DFT results

Q: What does r²SCANh give for Pt35PbS36 (space group Pmm2, #25)?
A: The volume per atom is 18.8 Å^3/atom.

Task: estimate the HSE06 result for Ge2Si13 (space group P2_1/m, #11).
Answer: calculated band gap 1.16 eV

Q: What does r²SCAN give for Sn12Ni5 (space group P4/mmm, #123)?
A: The magnetization M is 0.00 μB per atom.

Task: estimate the r²SCAN result for Ca3Li4Si2N6 (space group C2/c, #15).
Answer: bulk modulus B_0 100 GPa